Computed values

| formula | space group | case | functional | remark | formation energy with the Fermi level at midgap [eV] | favored charge state for the Fermi level at the gap center [e] | defect formation energy of the +3 charge state for EF at the valence band edge [eV] | defect formation energy of the 0 charge state for EF at the valence band edge [eV] | defect formation energy of the -1 charge state for EF at the valence band edge [eV] |
|---|---|---|---|---|---|---|---|---|---|
| quartz (silicon(IV) oxide) | P3221 | substitutional B on the Si site (B_Si), each chemical potential set to the energy per atom of the pure element | DFT-HSE06 | a lower state may be missing; not checked against measurements | 2.70 | -1 | 2.57 | 4.80 | 6.61 |